LDA gives Sr2Ag2Bi2Se3S3 (space group P-1) (2 + 2 superlattice) (remark: doubtful: it includes the strain energy of another functional's geometry) a heat of formation of -0.96 eV per atom.

SevenNet-l3i5 (machine-learned potential) predicts that Ag3Al (space group Pmmn) has a volume per atom of 17.3 A^3/atom.

PET-OMat-S (machine-learned potential) gives WRu2In (space group Fm-3m) a heat of formation of 0.16 eV per atom.

HSE06 predicts that La₂Y₂GePTe₂ (space group #35) (2 + 2 superlattice) has a N(E) within ~0.4 eV of EF of 0.239 states/eV per atom.

HSE06 gives BaSrMgZnN (space group #25) (2 + 2 superlattice) a volume per atom of 26.0 A^3/atom.

MACE-MPA-0 (machine-learned potential) predicts that SrMgCoGa₂ (space group #123) has a G_Hill of 32.64 GPa, a Hill Young's modulus EH of 81.72 GPa, a C11 of 159.4 GPa, a C12 of 9.58 GPa, a C13 of 8.73 GPa and a C33 of 124.6 GPa.

GGA-PBEsol predicts that Ti₂Co₄IrPt (space group #123) (1 + 1 superlattice) has a N(E) within ~0.4 eV of EF of 1.068 states/eV per atom.

PET-OMAD-S (machine-learned potential) gives InSnCu2 (space group P-6m2) (1 + 1 superlattice) a Debye temperature ΘD from the average sound velocity of 228.2 K.

r²SCAN predicts that SrCaPt₄Sb₄ (space group #99) (1 + 1 superlattice) has a volumetric mass density of 10.04 g/cm^3, an average nearest-neighbor distance of 2.798 Å, a cell length a of 4.681 Å, a unit cell dimension c of 10.53 Å, a mean Sr–neighbor distance (18 nearest neighbors) of 3.601 Å and a mean Ca–neighbor distance (18 nearest neighbors) of 3.578 Å.

r2SCAN+rVV10 predicts that Ga₂Se₂S (space group #109) (remark: doubtful: it includes the strain energy of another functional's geometry) has a heat of formation of -0.69 eV per atom.

MACE-MPA-0 (machine-learned potential) gives HfFeIr₂Co₂AlGa (space group #6) (2 + 2 superlattice) a volume per atom of 13.9 A^3/atom.

PET-OMat-S (machine-learned potential) predicts that CsRhS₂ (space group #166) has a heat of formation of -0.69 eV per atom.

SevenNet-0 (machine-learned potential) gives Ti₄AlGaO₂ (space group #187) (1 + 1 superlattice) a bulk modulus B of 136 GPa.

HSE06 predicts that KAu₂P (space group #122) (remark: doubtful) has a heat of formation of -0.41 eV per atom.

r²SCAN gives YScAu₂Cd₂ (space group #99) (4 + 4 superlattice) a volumetric mass density of 9.932 g/cm^3, an average nearest-neighbor distance of 2.986 Å, a cell length a of 3.622 Å, a unit cell dimension c of 38.38 Å, a mean Sc–neighbor distance (10 nearest neighbors) of 2.985 Å and a mean Y–neighbor distance (10 nearest neighbors) of 3.158 Å.

GGA-PBEsol gives Cu₂ScAlO₄ (space group #166) (1 + 1 superlattice) a volume per atom of 11.3 A^3/atom.

GGA-PBEsol predicts that La₂ZnCdSi₂ (space group #7) (2 + 2 superlattice) has a volume per atom of 23.0 A^3/atom.

r²SCAN predicts that RuC2 (space group Pmmn) has a heat of formation of 0.48 eV per atom.

WC gives ScCoBC (space group Pmm2) (2 + 2 superlattice) a calculated bandgap of 0.00 eV.

HISS predicts that Ti₆WIr₅ (space group #65) has a N(E) within ~0.4 eV of EF of 0.484 states/eV per atom.

GGA-PBEsol predicts that LiLuPdGe (space group #216) has a volume per atom of 16.0 A^3/atom.

r²SCAN gives HfZrNb₄N₂ (space group #11) (2 + 2 superlattice) a volume per atom of 15.2 A^3/atom.

PET-OMAD-S (machine-learned potential) predicts that Pt₂Cu₃Au₃ (space group #10) (1 + 1 superlattice) has a bulk modulus B of 183 GPa.

HSE06 predicts that Zn2SSe (space group I-42d) has a calculated bandgap of 2.76 eV.